Simulation summary

An O atom (neighbours Ga at 1.88 Å (which has 4 O), In at 2.04 Å (4 O), In at 2.07 Å (5 O); 2.35 Å from the defect) at an O vacancy (charge +2; the missing O was bonded to 2 In and 1 Ga; nearest metals In at 2.1 Å, In at 2.5 Å, Ga at 2.6 Å, Ga at 3.2 Å and Zn at 3.6 Å) in reduced-density amorphous InGaZnO₄ (ρ = 5.53 g cm⁻³) (1 eV broadening, energies calibrated against the measured ZnO peak) was studied in r2SCAN with a full core hole (remark: such values missed their lab check; a learned potential made the glass; includes a lasting rearrangement of the glass), where its onset of the O K-edge absorption (where the cross-section reaches 0.25 Mb) equals 531.84 eV, its centroid of the O K-edge absorption (over 528 to 548 eV) equals 538.58 eV, its peak energy of the O K-edge absorption (1st of 5 peaks) equals 533.5 eV, its peak energy of the O K-edge absorption (2nd of 5 peaks) equals 535.3 eV, its peak energy of the O K-edge absorption (3rd of 5 peaks) equals 537.5 eV and its peak energy of the O K-edge absorption (4th of 5 peaks) equals 542.4 eV.

A random O atom in amorphous ternary oxide containing indium and gallium in a mole ratio of 2 to 1 (without defects) was studied in r2SCAN with a full core hole (remark: such values missed their lab check; a learned potential made the glass), where its onset of the O K-edge absorption (where the cross-section reaches 0.25 Mb, with 1 eV broadening, calibrated to ZnO's measured peak, mean over 64 sites) equals 531.93 eV, its onset of the O K-edge absorption (where the cross-section reaches 0.25 Mb, with 1 eV broadening, calibrated to ZnO's measured peak, lowest of 64 sites) equals 530.50 eV, its onset of the O K-edge absorption (where the cross-section reaches 0.25 Mb, with 1 eV broadening, calibrated to ZnO's measured peak, highest of 64 sites) equals 532.93 eV, its scatter (1σ) of the onset of the O K-edge absorption (over 64 sites) equals 0.49 eV, its onset of the O K-edge absorption (where the cross-section reaches 0.25 Mb, with 1 eV broadening, calibrated to ZnO's measured peak, mean over the 10 sites where it's bonded to 2 In and 1 Ga) equals 531.78 eV and its onset of the O K-edge absorption (where the cross-section reaches 0.25 Mb, with 1 eV broadening, calibrated to ZnO's measured peak, mean over the 10 sites where it's bonded to 2 In and 2 Ga) equals 532.45 eV.

Within r2SCAN with half a core hole, an O atom (neighbours Ga at 1.83 Å (which has 5 O), Ga at 1.90 Å (5 O), Zn at 2.18 Å (6 O)) in amorphous Ga-Zn oxide (Ga:Zn = 1:1) (defect-free, quenched sample 4, 1 eV broadening, energy scale calibrated to ZnO's measured peak) (remark: such values missed their lab check; a learned potential made the glass) is found to have an onset of the O K-edge absorption (where the cross-section reaches 0.25 Mb) of 532.40 eV, a centroid of the O K-edge absorption (over 528 to 548 eV) of 538.90 eV, a peak energy of the O K-edge absorption (1st of 2 peaks) of 534.9 eV and a peak energy of the O K-edge absorption (2nd of 2 peaks) of 541.0 eV.

An O atom (neighbours Zn at 2.12 Å (which has 4 O), In at 2.12 Å (6 O), In at 2.19 Å (6 O), In at 2.30 Å (6 O)) in amorphous In-Zn oxide (In:Zn = 2:1) (defect-free, quenched sample 6, 1 eV broadening, energy scale calibrated to ZnO's measured peak) was studied in r2SCAN with half a core hole (remark: such values missed their lab check; a learned potential made the glass), where its onset of the O K-edge absorption (where the cross-section reaches 0.25 Mb) equals 531.48 eV, its centroid of the O K-edge absorption (over 528 to 548 eV) equals 538.25 eV, its peak energy of the O K-edge absorption (1st of 3 peaks) equals 533.3 eV, its peak energy of the O K-edge absorption (2nd of 3 peaks) equals 537.2 eV and its peak energy of the O K-edge absorption (3rd of 3 peaks) equals 540.2 eV.

Within r2SCAN with a full core hole, an O atom (neighbours Ga at 1.75 Å (which has 4 O), Ga at 1.79 Å (5 O)) in amorphous Ga-Zn oxide (Ga:Zn = 5:1) (defect-free, quenched sample 4, 1 eV broadening, energy scale calibrated to ZnO's measured peak) (remark: such values missed their lab check; a learned potential made the glass) is found to have an onset of the O K-edge absorption (where the cross-section reaches 0.25 Mb) of 531.66 eV, a centroid of the O K-edge absorption (over 528 to 548 eV) of 538.82 eV, a peak energy of the O K-edge absorption (1st of 4 peaks) of 533.9 eV, a peak energy of the O K-edge absorption (2nd of 4 peaks) of 535.6 eV, a peak energy of the O K-edge absorption (3rd of 4 peaks) of 538.0 eV and a peak energy of the O K-edge absorption (4th of 4 peaks) of 545.2 eV.

A random O atom in amorphous In-Ga-Zn-O (In:Ga:Zn = 1:4:1) (without defects) was studied in LAK with a full core hole on r2SCAN geometries (remark: such values missed their lab check; a learned potential made the glass), where its onset of the O K-edge absorption (where the cross-section reaches 0.25 Mb, with 1 eV broadening, calibrated to ZnO's measured peak, mean over 64 sites) equals 532.43 eV, its onset of the O K-edge absorption (where the cross-section reaches 0.25 Mb, with 1 eV broadening, calibrated to ZnO's measured peak, lowest of 64 sites) equals 531.34 eV, its onset of the O K-edge absorption (where the cross-section reaches 0.25 Mb, with 1 eV broadening, calibrated to ZnO's measured peak, highest of 64 sites) equals 533.23 eV, its scatter (1σ) of the onset of the O K-edge absorption (over 64 sites) equals 0.41 eV, its onset of the O K-edge absorption (where the cross-section reaches 0.25 Mb, with 1 eV broadening, calibrated to ZnO's measured peak, mean over the 12 sites where it's bonded to 2 Ga and 1 Zn) equals 532.51 eV and its onset of the O K-edge absorption (where the cross-section reaches 0.25 Mb, with 1 eV broadening, calibrated to ZnO's measured peak, mean over the 14 sites where it's bonded to 3 Ga) equals 532.67 eV.

The mean spectrum of 8 random O atoms in amorphous In-Ga-Zn-O (In:Ga:Zn = 1:1:2) (quenched, defect-free, sample ID 6, 1 eV broadening applied, energy calibrant: measured ZnO peak) was studied in r2SCAN with half a core hole (remark: such values missed their lab check; a learned potential made the glass), where its onset of the O K-edge absorption (where the cross-section reaches 0.25 Mb) equals 531.88 eV, its centroid of the O K-edge absorption (over 528 to 548 eV) equals 538.87 eV, its peak energy of the O K-edge absorption (1st of 2 peaks) equals 535.1 eV and its peak energy of the O K-edge absorption (2nd of 2 peaks) equals 537.5 eV.

Within r2SCAN with half a core hole, an O atom (of a hydroxyl; neighbours In at 2.16 Å (which has 6 O), In at 2.22 Å (5 O), Zn at 2.28 Å (5 O); H at 0.964 Å; 0.96 Å from the defect) at interstitial H (charge +1; as a hydroxyl; nearest metals In at 2.7 Å, In at 2.8 Å, Zn at 2.8 Å, Zn at 2.8 Å and Ga at 3.1 Å) in amorphous In-Ga-Zn-O (In:Ga:Zn = 2:1:3) (1 eV broadening, energies calibrated against the measured ZnO peak) (remark: such values missed their lab check; a learned potential made the glass; includes a lasting rearrangement of the glass) is found to have an onset of the O K-edge absorption (where the cross-section reaches 0.25 Mb) of 533.38 eV, a centroid of the O K-edge absorption (over 528 to 548 eV) of 540.01 eV, a peak energy of the O K-edge absorption (1st of 2 peaks) of 536.0 eV and a peak energy of the O K-edge absorption (2nd of 2 peaks) of 539.9 eV.